Computed values

[r²SCAN+rVV10] amorphous SiO2 with a free OH coverage of 1.4 per nm², ligand transfer O* + SOF2 → O-SOF* + F*, which hands F to a top Si atom (originally bonded to 4 O), 1.45 nm² cell (remark: one patch of a glass that a learned potential made; the site is in a strained three-membered ring; the surface is metastable, as it has a lower form): length of the newly formed F-Si bond in the product = 1.60 Å, length of the newly formed S-O bond in the product = 1.62 Å
[HSE06] interstitial-type O defect near the boundary of non-crystalline HfO2 on non-crystalline InGaZn4O7, 1.0 Å into the amorphous InGaZn4O7 from interface 2, bonded to 2 O at charge +2, bonded to 2 Hf + 1 Zn at charge -2 (remark: one site in one model; shallow levels aren't counted; includes a wider rearrangement of the stack; the defect moves or rebonds away from this site; its depth differs with its charge): q(E_F = E_VBM), a-InGaZn4O7 = 2 e, stable charge state at the CBM of amorphous InGaZn4O7 = -2 e
[HISS] oxygen vacancy near the interface of germanium (001) with HfO2, 0.2 Å into the amorphous HfO2 from interface 2, the lower (001) face of Ge against HfO2, at a site bonded to 2 Ge + 1 Hf, Fermi level at the VBM of Ge, against O2 molecules (remark: one site in one model; includes a wider rearrangement of the stack; a lower structure may be missing; not checked against measurements): defect formation energy E_f for q = +2 = 3.39 eV
[HISS] alpha-Al2O3 (space group R-3c, #167), pair made of a Ga dopant on an Al site and the O vacancy (Ga_{Al}–V_{O}), net spin 0 μB at charge +2 and 1 μB at charge +1, in a metastable form at charge +2 (remark: one charge is never the lowest (negative U); such values missed their lab check): lattice relaxation energy in charge state +2, starting from the relaxed structure of charge state +1 = 1.71 eV, dimensionless Huang–Rhys coupling constant S for the defect relaxing in charge state +2 from its charge +1 geometry = 39, accepting-mode phonon energy ħΩ for charge state +2, along the +2/+1 configuration coordinate = 38 meV, lattice relaxation energy in charge state +1, starting from the relaxed structure of charge state +2 = 1.67 eV, dimensionless Huang–Rhys coupling constant S for the defect relaxing in charge state +1 from its charge +2 geometry = 38, accepting-mode phonon energy ħΩ for charge state +1, along the +2/+1 configuration coordinate = 37 meV